Simulation summary

1. tin-doped 4H-SiC (P6_3mc) containing 3.0×10²¹ cm⁻³ of substitutional Sn_C (6.25% of that sublattice), periodic array of neutral dopants, site beside 4 Si (hexagonal), at the undoped r2SCAN lattice, site symmetry 3m, no spin-orbit coupling: TASK on r2SCAN geometries (remark: not checked against measurements; another form is close in energy, and other methods may prefer it; the doped cell is a semimetal; the conduction band edge is ill-defined) ΔEC on doping, lowest sublevel of the split edge -3.092 eV, CB-edge spectral weight in the lowest split level 9 %, doping-induced shift of the second-lowest level of the split conduction band edge -0.192 eV, spectral weight carried by the second-lowest level arising from the conduction-band-edge splitting 38 %, doping-induced shift of the third-lowest CBM sublevel 0.490 eV, spectral weight of the third-lowest level into which the conduction band edge splits 39 %
2. indium-doped 4H-SiC (P6_3mc) containing 1.3×10²¹ cm⁻³ of substitutional In_Si (2.78% of that sublattice), periodic array of neutral dopants, site beside 4 C (hexagonal), at the undoped r2SCAN lattice, site symmetry 3m, no spin-orbit coupling: DFT-r2SCAN (remark: not checked against measurements; another form is close in energy, and other methods may prefer it; its carriers are neither clearly free nor bound) doping-induced shift of the lowest sublevel of the split Ec (minority spin, ↓) 0.054 eV, spectral weight carried by the lowest level split from the bottom of the conduction band, for minority spin 80 %, dopant-induced shift ΔE of the second-lowest sublevel of the minority-spin conduction-band edge 0.271 eV, spectral weight of the 2nd-lowest sublevel of the split CB edge for minority spin 17 %